r2SCAN+D3(BJ)-ATM run on (10-11)-oriented MgBe₂N₂ surface [#164], d_slab = 9.1 Å finished: surface energy per unit area = 1.46 J m⁻²
PET-OMat-S (machine-learned potential) run on (1 0 0)-oriented ErMn₂Ge₂ surface [#139], d_slab = 3.9 Å finished: surface energy per unit area = 1.57 J m⁻²
GGA-PBEsol run on KCrS2 [P-3m1], (11-20) surface, 5.4 Å film finished: surface energy per unit area = 0.62 J m⁻²
PBEsol+U+SOC run on (11-20)-oriented TbGa₂ surface [#191], d_slab = 8.4 Å (remark: doubtful: it includes the strain energy of another functional's geometry) finished: surface energy per unit area = 1.42 J m⁻²
SevenNet-l3i5 (machine-learned potential) run on (1 0 0)-oriented Cd₂SnSiP₄ surface [#82], d_slab = 14.4 Å finished: surface energy per unit area = 0.65 J m⁻²
PET-MAD-S 1.6 (machine-learned potential) run on (1 0 1)-oriented TaW₄Mo₅ surface [#123], d_slab = 9.3 Å finished: surface energy per unit area = 3.63 J m⁻²
PET-OMAD-S (machine-learned potential) run on (1 1 0)-oriented AgTeSe₄ surface [#13], d_slab = 11.9 Å finished: surface energy per unit area = 0.10 J m⁻²
MACE-MPA-0 (machine-learned potential) run on (11-20)-oriented Mn₄AuC₂As surface [#187], d_slab = 4.4 Å finished: surface energy per unit area = 1.59 J m⁻²